Compound; Space group; System; Functional; Remark; Result
GaAl2P2Sb; P3m1; +1% uniaxial strain along [0001]; PET-OMat-S (machine-learned potential); -; "strain energy per atom 0.915 meV atom⁻¹; σ_uniaxial (tensile > 0) 1.224 GPa"
B2 LuAu; Pm-3m; +3% biaxial strain in the (001) plane; r2SCAN; doubtful; strain energy per atom 16.45 meV atom⁻¹